| formula | system | method | remark | b-axis relative permittivity between −1 and +1 MV/cm | induced dipole moment per unit volume along b in a 1 MV/cm field [μC/cm2] | b-axis energy storage density (ESD) at 1 MV/cm [J/cm³] |
|---|---|---|---|---|---|---|
| perovskite SrTiO3 with 1 Mg for Sr in 4 formula units | stress-free, space group Pm, pseudocubic axes a ≤ b ≤ c, single domain at 0 K and fixed strain | DFT-LDA | the same calculation in r2SCAN+rVV10 missed its lab check; the cell is polar, so this may be a frozen ferroelectric's response; omits the quantum motion that keeps real SrTiO3 non-polar | 87.4 | 7.65 | 3.66 |